compound, case, functional, remark, result
reaction CH* → C* + H* on Si-terminated tetragonal MoSi2(112), -, optB88-vdW//rev-vdW-DF2, not checked against measurements; the surface itself rearranges, reaction energy with each species adsorbed separately 0.90 eV
amorphous In-Ga-Zn oxide (In:Ga:Zn = 1:3:6), "O atom (neighbours Ga at 1.84 Å (which has 4 O), Zn at 2.04 Å (4 O), Zn at 2.06 Å (4 O), In at 2.20 Å (6 O); 3.68 Å from the defect) at an O vacancy (charge +2; the missing O was bonded to 2 In, 1 Ga and 1 Zn; nearest metals In at 2.0 Å, Zn at 2.2 Å, Ga at 2.3 Å, In at 2.7 Å and Zn at 3.3 Å), 1 eV broadening, energy scale calibrated to ZnO's measured peak", r2SCAN with half a core hole, such values missed their lab check; a learned potential made the glass; includes a lasting rearrangement of the glass, rising-edge energy at 0.25 Mb in the O K-edge absorption spectrum 532.49 eV; center of mass of the O K-edge XAS spectrum between 528 and 548 eV 538.97 eV; 1st peak energy in O K-XANES (of 3 peaks) 535.0 eV; absorption peak position E_peak at the O K edge (peak 2 of 3) 537.6 eV; position of the 3rd of 3 oxygen K-edge X-ray absorption peaks 542.2 eV
regular Zn-O bonding site near the all-amorphous interface of SiO2 on InGaZnO4, "0.6 Å into the amorphous SiO2 from interface 1, total charge 0, reaction: Zn-O + H2 → Zn-H + H-O", r2SCAN + harmonic transition-state theory, one path at one site in one model; only H's modes are counted; no tunnelling; not checked against measurements, "ratio of forward rate constants for H and D, k_f(H)/k_f(D), at 125 °C 1.1; ratio of forward rate constants for H and D, k_f(H)/k_f(D), at 400 °C 1.5; factor by which the reverse reaction is faster with hydrogen than with deuterium at 125 °C 2.2; factor by which the reverse reaction is faster with hydrogen than with deuterium at 400 °C 1.8"
(2×2) oxygen-covered Ru(0001) surface at 1/4 monolayer coverage in hcp sites, "reaction Ru(dmbd)(CO)3 → Ru(dmbd)(CO)2* + CO* (dissociative adsorption; dmbd = 2,3-dimethylbutadiene), 1.01 nm² cell", RPBE//r2SCAN+rVV10, r2SCAN+rVV10 missed its lab check on barriers, activation energy from the adsorbed state 0.59 eV; ΔE_TS with reactants at infinite separation as reference 0.32 eV; activation energy of the reverse reaction 0.71 eV
isolated neutral Zn–Rh diatomic system, "lowest electronic state found, head-on collision, by centre-of-mass energy", scalar-relativistic LDA, not checked against measurements, classical turning point at 1000 eV 0.612 Å; classical turning point at 3000 eV 0.4412 Å
the reaction cyclo[C(CH2CH3)(SiCl3)CHCHCHCH]* → cyclo[C(CH2CH3)(SiCl2)CHCHCHCH]* + Cl* on Si-terminated IrSi(011) (axes b < a < c), -, r2SCAN+rVV10//rev-vdW-DF2, not checked against measurements, reaction energy with each species adsorbed separately -1.98 eV
sapphire (Al2O3), "point defect As_Al, charge -3, spin 1/2, about C1 symmetry, nucleus: O with 4 Al at 1.82 to 2.02 Å, 2.82 Å from the atom with the most spin", PBEsol on HSE06 geometries, this charge is never the stable one, Fermi contact hyperfine coupling a_iso of ¹⁷O -31.3 MHz; ¹⁷O anisotropic HFCC A_aniso (A∥ = A_iso + 2A_aniso) -5.03 MHz; ¹⁷O NQCC 2.82 MHz; Voronoi spin population of the atom 0.039 electrons
"Si(100)-p(2×2) + 13.5 Cl/nm², adsorbed on the bare buckled-dimer surface", 1.18 nm² cell, r2SCAN+rVV10, "a rebuilt layer, which a real surface needn't reach", "mean Bader charge before the modification, lifted surface Si bonded to 3 Cl of the added atoms 0.32 e; mean Bader charge after the modification, lifted surface Si bonded to 3 Cl of the added atoms 2.25 e"